Computed values

NbSiC2 in P3m1 by PET-OMat-S (machine-learned potential) → lowest zone-center optical phonon frequency (negative if imaginary) 43.51 cm^-1